- dissociative electron attachment to gas-phase SiF(NCO) producing SiF⁻ and NCO: B2GP-PLYP-D3(BJ)//ωB97X-D3(BJ) (remark: not checked against measurements) thermochemical threshold energy at 0 K 4.23 eV
- electron-induced loss of a singly charged oxygen cation from gas-phase CO2 leaving neutral CO and 2 free electrons: r2SCAN-D4//ωB97X-D3(BJ) (remark: not checked against measurements) thermochemical threshold energy at 0 K 19.54 eV
- the gas-phase ion-pair formation e⁻ + HfH3 → HfH2⁺ + H⁻ + e⁻: B2GP-PLYP-D3(BJ)//ωB97X-D3(BJ) (remark: not checked against measurements) thermochemical threshold energy at 0 K 9.61 eV
- gas-phase dissociative electron attachment e⁻ + Ta(NtBu)H → Ta(NtBu) + H⁻: PBE0-D3(BJ)//ωB97X-D3(BJ) (remark: not checked against measurements; a ground state's spin is unsure; lacks the spin-orbit correction) thermochemical threshold energy at 0 K 2.16 eV
- the gas-phase dissociative ionization e⁻ + Rh(PF3)4 → Rh(PF3)3 + PF3⁺ + 2 e⁻: B2GP-PLYP-D3(BJ)//ωB97X-D3(BJ) (remark: not checked against measurements) thermochemical threshold energy at 0 K 12.74 eV
- the gas-phase ion-pair formation e⁻ + Ge(SiH3)4 → Ge(SiH3)3⁻ + SiH3⁺ + e⁻: B2GP-PLYP-D3(BJ)//ωB97X-D3(BJ) (remark: not checked against measurements) thermochemical threshold energy at 0 K 8.57 eV
- the gas-phase dissociative ionization e⁻ + GeMe2I → GeMeI⁺ + CH3 + 2 e⁻: ωB97M-V//ωB97X-D3(BJ) (remark: not checked against measurements) thermochemical threshold energy at 0 K 10.17 eV
- electron-induced loss of a singly charged fluorine cation from gas-phase LaF2 leaving neutral LaF and 2 free electrons: r2SCAN-D4//ωB97X-D3(BJ) (remark: not checked against measurements) thermochemical threshold energy at 0 K 24.14 eV
- the gas-phase ion-pair formation e⁻ + Sn(O)Me2 → SnMe2⁺ + O⁻ + e⁻: CCSD(T)//ωB97X-D3(BJ) (remark: not checked against measurements) thermochemical threshold energy at 0 K 10.09 eV
- gas-phase dissociative ionization e⁻ + WOCl4(NHMe2) → WOCl4⁺ + HNMe2 + 2 e⁻: r2SCAN-D4//ωB97X-D3(BJ) (remark: not checked against measurements) thermochemical threshold energy at 0 K 11.20 eV
- gas-phase ion-pair formation e⁻ + GeH2Et → GeH2⁻ + C2H5⁺ + e⁻: B2GP-PLYP-D3(BJ)//ωB97X-D3(BJ) (remark: not checked against measurements) thermochemical threshold energy at 0 K 9.09 eV
- gas-phase dissociative electron attachment e⁻ + IrCp(C2Me2)(CO) → Ir(C2Me2)(CO) + Cp⁻, C2Me2: 2-butyne: PBE0-D3(BJ)//ωB97X-D3(BJ) (remark: not checked against measurements) thermochemical threshold energy at 0 K 2.00 eV
- the gas-phase dissociative ionization e⁻ + Si(SiMe3)Cl2 → SiCl2⁺ + SiMe3 + 2 e⁻: PBE0-D3(BJ)//ωB97X-D3(BJ) (remark: not checked against measurements) thermochemical threshold energy at 0 K 11.40 eV
- dissociative (e,2e) reaction of gas-phase GeH yielding Ge⁺ and atomic H: B2GP-PLYP-D3(BJ)//ωB97X-D3(BJ) (remark: not checked against measurements) thermochemical threshold energy at 0 K 10.45 eV
- gas-phase dissociative ionization e⁻ + AlMe2F → AlMeF + CH3⁺ + 2 e⁻: PBE0-D3(BJ)//ωB97X-D3(BJ) (remark: not checked against measurements) thermochemical threshold energy at 0 K 13.40 eV
- the gas-phase dissociative ionization e⁻ + Ru(C2H4) → Ru⁺ + C2H4 + 2 e⁻: B2GP-PLYP-D3(BJ)//ωB97X-D3(BJ) (remark: not checked against measurements; an atom's spin-orbit lowering may be too small) thermochemical threshold energy at 0 K 8.71 eV
- SiHF2⁺ formation from gas-phase SiHF2Cl (e⁻ + SiHF2Cl → SiHF2⁺ + Cl + 2e⁻): CCSD(T)//ωB97X-D3(BJ) (remark: not checked against measurements) thermochemical threshold energy at 0 K 13.37 eV
- gas-phase dissociative electron attachment e⁻ + WOCl4(OMe2) → WOCl3(OMe2)⁻ + Cl: r2SCAN-D4//ωB97X-D3(BJ) (remark: not checked against measurements; a ground state's spin is unsure) thermochemical threshold energy at 0 K 1.51 eV
- electron-induced loss of a singly charged chlorine cation from gas-phase NiCl2(PH3) leaving neutral NiCl(PH3) and 2 free electrons: CCSD(T)//ωB97X-D3(BJ) (remark: not checked against measurements) thermochemical threshold energy at 0 K 15.66 eV
- gas-phase ion-pair formation e⁻ + AsH2(SiMe3) → AsH(SiMe3)⁺ (rearranged) + H⁻ + e⁻: ωB97M-V//ωB97X-D3(BJ) (remark: not checked against measurements) thermochemical threshold energy at 0 K 9.69 eV
- the gas-phase ion-pair formation e⁻ + SnOI2 → SnOI⁺ (rearranged) + I⁻ + e⁻: B2GP-PLYP-D3(BJ)//ωB97X-D3(BJ) (remark: not checked against measurements) thermochemical threshold energy at 0 K 6.57 eV
- the gas-phase dissociative electron attachment e⁻ + La(OH)3 → La(OH)2⁻ + OH: CCSD(T)//ωB97X-D3(BJ) (remark: not checked against measurements) thermochemical threshold energy at 0 K 4.45 eV
- dissociative attachment process e + ZrOI2 → O + ZrI2⁻ in the gas phase: ωB97M-V//ωB97X-D3(BJ) (remark: not checked against measurements; a ground state's spin is unsure) thermochemical threshold energy at 0 K 5.82 eV
- the gas-phase dissociative electron attachment e⁻ + BOCl2 → BCl2 + O⁻: CCSD(T)//ωB97X-D3(BJ) (remark: not checked against measurements) thermochemical threshold energy at 0 K 4.34 eV